DFT results

| Compound | Space group | System | Theory | Result |
|---|---|---|---|---|
| Li2TaNbO6 | R3, rhombohedral | +2.4% uniaxial deformation along [11-20], cell otherwise fixed | PBEsol | effective mass of electrons 0.98 m₀ |
| Fe2CoNi | P4/mmm, tetragonal | - | PBE | DOS at E_F 1.048 states/eV per atom; average electron speed at the Fermi level 3.183 10⁵ m/s; highest spin magnetic moment among all atomic sites 2.683 μ_B |
| CdSnO2 | I4mm, tetragonal | - | LDA | volume 17.7 Å3/atom |
| Ti3CrCN3 | Cm, monoclinic | -2% uniaxial strain parallel to [001] | CHGNet 0.3.0 (machine-learned potential) | volume 9.4 Å3/atom |
| ordered Ta0.375Nb0.625N | P3m1, trigonal | - | MACE-MPA-0 (machine-learned potential) | frequency of the lowest Γ-point optical mode (negative values denote imaginary frequencies) 48.41 cm⁻¹ |
| Ti2CoAl3 | P4mm, tetragonal | - | r2SCAN | DOS within ~0.2 eV of E_F 0.756 states/eV per atom |
| CeNi2Si2 | I4/mmm, tetragonal | - | PBEsol | DOS within ~0.2 eV of E_F 1.151 states/eV per atom |
| PtS2 | - | sheet, in the PtSe2 lattice | PBEsol | IP 6.22 eV |
| SiV2MoO10 | - | sheet, +3% uniaxial strain in its plane, at right angles to a shortest lattice vector | LDA | electron affinity χ 6.60 eV |
| NbZn2 | Fd-3m, cubic | - | r2SCAN+SOC | v_L (polycrystal) 5.820 km s⁻¹; shear sound speed (polycrystalline) 3.388 km s⁻¹; Debye temperature Θ_D from the average sound velocity 456.6 K |
| Si4GeCSn2 | Pm, monoclinic | - | PBEsol | calculated VBM–CBM gap 0.00 eV |
| Li2SrGa2 | I4/mmm, tetragonal | - | RPBE | volume 23.6 Å3/atom |